Crystal	Space group	System	Method	Remark	Result
SiH₃Br surface species on tetragonal MoSi₂(110) with Mo and Si in the outermost layer	-	-	r2SCAN+rVV10//rev-vdW-DF2	the same calculation in rev-vdW-DF2 missed its lab check	adsorption energy (negative if bound) -1.80 eV; formation energy (against SiH4(g), HBr(g) and H2(g)) -2.58 eV
α-aluminum(III) oxide	-	vanadium substituting for Al, charge -1, spin 3/2, about C3 symmetry, nucleus: Al with 6 O at 1.88 to 1.96 Å, 2.63 Å from the atom with the most spin	HSE	the isotropic part lacks core polarization	isotropic ²⁷Al hyperfine coupling a -1.98 MHz; axial ²⁷Al hyperfine coupling b (A∥ = a + 2b) 0.99 MHz
intermediate of the gas-phase abstraction WO2Cl2 + GeH3 → WO2Cl + GeH3Cl	-	doublet, with both the old and the new bonds, off the path	PW6B95-D3(BJ)//ωB97X-D3(BJ)	not checked against measurements; strong spin-orbit coupling is left out	enthalpy at 298 K relative to the separated reactants -21.1 kJ/mol
O at the Ta Σ3 (112) symmetric tilt GB with [1-10] tilt axis (bcc)	-	0.80 nm² per solute atom	r²SCAN	not checked against measurements; the host has moments that may be an artifact	free-surface segregation energy from an interstitial site in bulk Ta (negative if bound) (solute left where the cleavage finds it) -1.05 eV
In-Ga-O in the amorphous phase (In:Ga at. ratio 1:1)	-	O atom (bonded to 2 In and 1 Ga; 3.34 Å from the defect) (the lower in coupling of 2 such) at an O vacancy with one H 3.4 Å away (charge -1; as H on metal; the missing O was bonded to 3 In and 1 Ga; the metals nearest to the vacant site are In at 1.5 Å, In at 2.0 Å, Ga at 2.2 Å, In at 3.3 Å and Ga at 3.6 Å)	HSE06 on r2SCAN geometries	such values missed their lab check; a learned potential made the glass; metals trap two of the electrons, and in HSE06 such forms are almost never as stable as charge +1	quadrupole coupling C_Q of ¹⁷O -4.61 MHz
iridium (Ir)	Fm-3m	cleavage along a (111) plane doped with Mo at Ir sites, Mo areal density 3.91 nm⁻², i.e. 1 per 4 in-plane primitive cells, uncharged cell, interlayer spacing 2.22 Å at the cut	r²SCAN	not checked against measurements	change in the rigid work of separation per Mo atom (from the pure crystal's) 0.48 eV; peak traction (in rigid separation) 43.8 GPa; relative change in the peak traction (from the pure crystal's) 3.1 %
AbbA BaC-stacked ZrSSe/GaSe heterobilayer with ZrSSe on top, ordered Se-Zr-S from the bottom	-	stacking sequence read from the bottom up, capital letters denote anions, lattice-matched by strain	DFT-LDA	not checked against measurements	valence band maximum relative to the vacuum above -5.838 eV; conduction band minimum relative to the vacuum above -5.370 eV
stibnite diantimony trisulfide	-	In substituting for Sb, 4c Wyckoff site, 5 S neighbors, mean distance 2.70 Å	r2SCAN+rVV10 with HSE06 band edges	such peaks were too low in GaN	emission peak if radiative (hole capture at charge -2) 0.96 eV
Ge(111):H, one H on each top Ge atom, after substituting F for 2.4 H per nm²	-	removal of one surface atom as GeF(g), cell area 1.25 nm²	rev-vdW-DF2//r2SCAN+rVV10	not checked against measurements; an upper bound	removal energy (at the easiest site found, with any ligands taken from the surface) 3.98 eV
gaseous TeMe(OtBu)⁺	-	doublet, cation of: (tert-butoxo)(methyl)tellurium	ωB97X-D3(BJ)	-	zero-point energy 4.437 eV
(101) surface of α-cristobalite SiO₂ with 4.9 Q³ silanols/nm²	-	band of the O-H stretch of weakly hydrogen-bonded OH bonded to Hf and Si (mixed with the O-H stretch of hydrogen-bonded OH bonded to Si; one mode per cell) at the reacting site after the step O-HfCl3* + HCOOH → O-HfCl2(O2CH)* + HCl (earlier: HfCl4 binds at O-H and loses Cl as HCl), simulation cell of 1.6 nm²	r2SCAN+rVV10	not checked against measurements; the product may have lower forms	infrared intensity (per cell, field normal to the surface) 42 km/mol
4H-carborundum	-	defect pair of O substituting for C and N substituting for C, both defect sites at hexagonal (h) C positions, net magnetization 1 μB in charge state +2 and 0 μB in charge state +1, with charge state +1 in a metastable structure	DD-r2SCAN	the pair isn't bound at some charges; such values missed their lab check	vertical emission energy if radiative (electron capture at charge +2) 0.85 eV; vertical photoionization energy (electron release from charge +1) 2.67 eV; vertical emission energy if radiative (hole capture at charge +1) 0.84 eV; vertical photoionization energy (hole release from charge +2) 2.65 eV